Calculated properties

Q: What does LAK ΔSCF on r²SCAN geometries give for a Ti atom (bonded to 5 N at 2.05 to 2.13 Å and 1 O at 2.12 Å; bonded to the added O; 2.2 Å into the electrode from the electrode's outer plane) at O on N's site (in the electrode's outer plane) in a stack of monoclinic HfO2(010) between TiN(001) electrodes (remark: atoms' shifts narrowly missed their lab check; one small model of the interface; the stack has a lower, rebuilt form)?
A: The Ti 2p core-level shift relative to the same atom in the defect-free structure is 0.09 eV.